* a-InGaZnO₄ at a low density of 5.24 g/cm³, Ga atom (bonded to 5 O at 1.88 to 1.97 Å), pristine, quenched model 8: r2SCAN with semicore states (remark: such values missed their lab check; a learned potential made the glass) quadrupole coupling C_Q of ⁷¹Ga 10.5 MHz